Crystal, System, Functional, Remark, Result
α-cristobalite SiO2(101) slab with single (Q3) silanols at a coverage of 4.9 nm⁻², "Si atom (bonded to 2 H, and to O of the surface) of intact adsorbed SiH2, coverage 0.61 per nm²", PBEsol ΔSCF on r2SCAN+rVV10 geometries, "its lab check passed, but had no case like this; at best metastable, as a reacted form is lower", "Si 2p3/2 binding energy (referenced to the vacuum level of the adsorbate-free surface, calibrated to one measured line) 106.12 eV; Si 2p3/2 relative binding energy (substrate line set to zero) -2.28 eV"
porous organosilicate glass (SiCOH) with two methyl groups to three Si (modelled as Si27C18O45H54), "one NH3 molecule, at one cell's lowest site, centred 2.67 Å from the nearest atom of the undisturbed glass, closest contact H to H 2.64 Å, at rest", r2SCAN+rVV10, the glass is a bond-switching model, "largest harmonic wavenumber of the guest species with the host immobilized 3560 cm^-1; 2nd highest harmonic vibrational wavenumber of the guest in the rigid glass 3540 cm^-1; ω_harm of the guest (3rd highest mode, fixed host) 3430 cm^-1; harmonic wavenumber ν̃ of the 4th highest guest mode in a rigid glass matrix 1650 cm^-1; harmonic wavenumber ν̃ of the 5th highest guest mode in a rigid glass matrix 1640 cm^-1; harmonic wavenumber ν̃ of the 6th highest guest mode in a rigid glass matrix 1050 cm^-1"
β-Si3N4(0001) with surface group densities of 6.0 nm⁻² (OH) and 6.0 nm⁻² (NH), "reaction Ru(PhEt)(Et-chd) → Ru(PhEt)* + Et-chd (Ru(PhEt)(Et-chd) = (1-ethyl-1,4-cyclohexadiene)(ethylbenzene)ruthenium), 1.50 nm² cell, gas at 10 Pa", transition-state theory on rev-vdW-DF2//r2SCAN+rVV10, "this method missed its lab check on sticking probabilities; a lower path may exist; from a constrained structure, not a true saddle; the slab has a lower form; with estimated vibrations", "log k (base 10, k in s⁻¹) for the surface reaction from the adsorbed state at 250 °C -16.3"
6-cation-layer rutile (P42/mnm) TiO2(101) slab in vacuum, "2×1 cell, with 1 H2O taken up on each face per 50 Å² cell", LDA on r2SCAN+rVV10 geometries, the same calculation in r2SCAN+rVV10 missed its lab check, "surface energy per unit area (mean of both faces, relative to the crystal and free H2O at 0 K) 0.79 J/m2; energy of adsorption on the initially bare film, per H2O (negative when energetically favoured) -1.784 eV"